Computed values

Calculations on the band of the antisymmetric C-H stretch of CH3 bonded to Si (6 modes per cell) at the reacting site before the step O-SiMe3* + SiH(NMe2)3 → O-SiH(NMe2)2* + SiMe3(NMe2) (earlier: SiMe3(NMe2) binds at O-H and loses NMe2 as HNMe2) on hydroxylated (101) face of α-cristobalite SiO$_{2}$ with 4.9 OH nm⁻² present as single silanols (cell covering 1.6 square nanometres) with rev-vdW-DF2 (remark: such values missed their lab check in r2SCAN+rVV10) yield a harmonic wavenumber (intensity-weighted mean) of 3010 cm-1.